First-principles data

Within r2SCAN, Mg on the Al site (Mg_Al) in AuAl2 (purple plague) (space group Fm-3m, #225) (remark: not checked against measurements) is found to have a dissolution energy of Mg with elemental bulk Mg and Al as reference states of 0.09 eV.
O bound to the Ru vacancy in RuTi (space group Pm-3m, #221) (O coordinated by 1 Ru and 4 Ti, vacancy formation energy included, O referenced to O2 gas and removed Ru to elemental Ru) was studied in PBEsol on rescaled r2SCAN geometries (remark: not checked against measurements), where its E_sol (no ZPE) equals -1.37 eV and its dissolution energy with r2SCAN zero-point correction equals -1.33 eV.
Within r2SCAN on r2SCAN+rVV10 geometries, one H2 molecule in non-crystalline GeSe2 (at the minimum-energy site of one simulation cell, centre 3.45 Å from the closest atom of the guest-free glass, closest contact H···Se = 3.25 Å) (remark: not checked against measurements; a learned potential made the glass) is found to have a solution energy (relative to the free gas, negative if bound) of -0.03 eV.
Ir on Al's site in ScAl (space group Pm-3m) was studied in PBEsol on r2SCAN geometries (remark: not checked against measurements), where its dissolution energy of Ir with elemental bulk Ir and Al as reference states equals -1.07 eV.
Within PBE0-D3(BJ) on r2SCAN+rVV10 geometries, one Ar atom in non-crystalline InGaZnO4 (at the minimum-energy site of one simulation cell, centre 2.29 Å from the closest atom of the guest-free glass, closest contact Ar···Zn = 2.83 Å) (remark: not checked against measurements; a learned potential made the glass; bonds of the glass change) is found to have a solution energy (relative to the free gas, negative if bound) of 0.71 eV.
Within RPBE on r2SCAN geometries, an Pd atom inserted into amorphous W2C (relaxed from the largest voids, site-averaged) (remark: not checked against measurements; a learned potential made the glass; the glass settled further at some sites; an estimate, as the glass settled further at some sites) is found to have a solution energy relative to bulk Pd of 0.85 eV.
Within DD-PBE0 on r2SCAN geometries, an extra germanium atom in amorphous SiO2 with an OH content of one group per six Si atoms (in charge state +2, E_F = (E_VBM + E_CBM)/2, averaged over the most favourable site per cell) (remark: not checked against measurements; the glass is a bond-switching model) is found to have a formation energy with μ_Ge set to the energy of an isolated Ge atom of -1.72 eV.
The N interstitial (N_i) in Ta2AlC (space group P6_3/mmc, #194) (ground-state configuration, N adjacent to 3 Al and 2 Ta, for NH3 reacting to give dissolved N and free H2) was studied in PBEsol on rescaled r2SCAN geometries (remark: not checked against measurements), where its E_sol (no ZPE) equals -0.34 eV and its dissolution energy with r2SCAN zero-point correction equals -0.74 eV.
Within DD-PBE0 on r2SCAN geometries, a single Mo interstitial in bond-switching amorphous SiO2 of ordinary density (for q = 0, averaged over cells with only the lowest-energy site of each counted) (remark: not checked against measurements; the glass is a bond-switching model) is found to have a formation energy with μ_Mo set to the energy of an isolated Mo atom of -0.48 eV.
Within r2SCAN+rVV10, one N2 molecule in non-crystalline GeSe (at the minimum-energy site of one simulation cell, centre 3.34 Å from the closest atom of the guest-free glass, closest contact N···Ge = 3.35 Å) (remark: not checked against measurements; a learned potential made the glass) is found to have a solution energy (relative to the free gas, negative if bound) of -0.20 eV and a zero-point energy (ZPE) contribution to the energy of solution of 0.02 eV.
an Ag atom inserted into amorphous HfO2 (in charge state -1, E_F = (E_VBM + E_CBM)/2, averaged over the most favourable site per cell) was studied in r2SCAN (remark: not checked against measurements; a learned potential made the glass; an electronic state is unsure; the glass settled further in some cells), where its solution energy relative to bulk Ag equals 3.23 eV and its formation energy with μ_Ag set to the energy of an isolated Ag atom equals 0.36 eV.
Within RPBE on rescaled r2SCAN geometries, F bound to the Nb vacancy in Nb4N3 (space group I4/mmm, #139) (energetically most favorable Nb site, F adjacent to 5 Nb and 12 N, including the cost of creating the vacancy, HF as F source with H2 as by-product, elemental Nb reference) (remark: not checked against measurements) is found to have an E_sol (no ZPE) of 1.53 eV and a dissolution energy with r2SCAN zero-point correction of 1.47 eV.